Sn$_{2}$GeSi (P$\bar{6}$m2, #187), neutral Li$_{i}$ center, 32-atom supercell, referenced to the pure elements
functional: DFT (LDA)
remark: doubtful: it includes the strain energy of another functional's geometry
defect formation energy: -0.38 eV

Ga6P3As2Sb (Pmm2), neutral P vacancy (site 3 of 3), 24-atom cell, from the pure elements
functional: DFT-PBEsol
defect formation energy: 2.46 eV

strontium phosphide (P$\bar{3}$m1, #164), neutral H$_{i}$ center, P-rich limit, 30-atom supercell
functional: DFT-PBEsol
defect formation energy: 0.60 eV

Ru$_{2}$RhAl$_{3}$ intermetallic (P4/mmm, #123), neutral V$_{Al}$ center (next to 8 Ru), 24-atom supercell, referenced to the pure elements
functional: DFT (r2SCAN)
defect formation energy: 4.89 eV

zirconium rhodium arsenide ZrRhAs (P31m, #157), neutral Rh$_{Zr}$ center, 27-atom supercell, referenced to the pure elements
functional: SevenNet-l3i5 (machine-learned potential)
defect formation energy: 1.52 eV

Pt$_{4}$Ti$_{4}$Ge$_{3}$Si (Cm, #8), neutral Pt$_{Ge}$ center (site 1 of 3), 36-atom supercell, referenced to the pure elements
functional: DFT (r2SCAN)
defect formation energy: 2.41 eV

strontium zinc gallium silicide Sr$_{2}$Zn$_{3}$Ga$_{4}$Si (P$\bar{4}$m2, #115), neutral Si$_{i}$ center, 30-atom supercell, referenced to the pure elements
functional: hybrid DFT (HSE06)
remark: doubtful: it includes the strain energy of another functional's geometry
defect formation energy: 2.45 eV

BaZrIr intermetallic (P4/nmm, #129), neutral Ir$_{Zr}$ center, 24-atom supercell, referenced to the pure elements
functional: DFT (r2SCAN)
defect formation energy: 1.37 eV

cadmium mercury zinc telluride Cd$_{2}$HgZnTe$_{4}$ (Pmm2, #25), neutral V$_{Zn}$ center, 32-atom supercell, referenced to the pure elements
functional: MS1
remark: doubtful: it includes the strain energy of another functional's geometry
defect formation energy: 2.10 eV

Al$_{5}$GaAs$_{5}$Sb (Pm, #6), neutral V$_{Al}$ center (site 5 of 5), 48-atom supercell, referenced to the pure elements
functional: DFT (r2SCAN)
defect formation energy: 3.97 eV

silver bismuth telluride Ag$_{5}$BiTe$_{6}$ (C2/m, #12), neutral Te$_{Ag}$ center (site 1 of 3), 36-atom supercell, referenced to the pure elements
functional: DFT-PBEsol
defect formation energy: 0.14 eV

CsCuAs (C2/m), neutral As vacancy, 36-atom cell, from the pure elements
functional: DFT (r2SCAN)
defect formation energy: 1.75 eV

Ti2WPd3Ge3 (Amm2), neutral Pd vacancy (site 1 of 2), 36-atom cell, from the pure elements
functional: OFR2
remark: doubtful: it includes the strain energy of another functional's geometry
defect formation energy: 1.31 eV

yttrium chromium manganese oxide Y$_{2}$CrMnO$_{6}$ (P2$_{1}$/c, #14), neutral Cr$_{Y}$ center, 40-atom supercell, referenced to the pure elements
functional: hybrid DFT (HSE06)
remark: not the ground state; doubtful: it includes the strain energy of another functional's geometry
defect formation energy: 5.20 eV

titanium molybdenum niobium sulfide TiMo$_{2}$NbS$_{8}$ (Imm2, #44), neutral V$_{S}$ center (site 3 of 4), 24-atom supercell, referenced to the pure elements
functional: rVV10
defect formation energy: 3.30 eV

Hg3S2F2 (I213), neutral Hg vacancy, 28-atom cell, from the pure elements
functional: hybrid DFT (HSE06)
remark: doubtful: the cell, or its vacuum, may be too small for this result
defect formation energy: 1.79 eV